r²SCAN run on Rh6Zn5As (Immm, No. 71) finished: ε″ (interband, 3 eV) = 13, ε″ (interband, 5 eV) = 5.2
r2SCAN+rVV10 run on Ba3Bi4 (Cmcm, No. 63) finished: ε″ (interband, 0.5 eV) = 31, ε″ (interband, 0.75 eV) = 11, ε″ (interband, 1 eV) = 12, ε″ (interband, 1.25 eV) = 19, ε″ (interband, 1.5 eV) = 24, ε″ (interband, 2 eV) = 17
r²SCAN run on Ti4SnC2Te (P-6m2, No. 187) finished: ε″ (interband, 3 eV) = 13, ε″ (interband, 5 eV) = 14
r²SCAN run on Ho2Ni2Sn (P4/mbm) finished: ε″ (interband, 0.5 eV) = 52, ε″ (interband, 0.75 eV) = 59, ε″ (interband, 1 eV) = 29, ε″ (interband, 1.25 eV) = 26, ε″ (interband, 1.5 eV) = 27, ε″ (interband, 2 eV) = 19